Computed values

4H-SiC, $\mathrm{Rh_{i}}$ center, 4H polytype, charge +1, spin 1, about C3v symmetry, nucleus: Si with 4 C at 1.86 to 1.95 Å and 1 Rh at 2.57 Å, 2.57 Å from the atom with the most spin, mean of 3 alike by HSE06 (remark: the ground state is unsure; the isotropic part lacks core polarization) → ²⁹Si isotropic hyperfine coupling constant -11.7 MHz, anisotropic ²⁹Si hyperfine constant b (A∥ = a + 2b) 0.79 MHz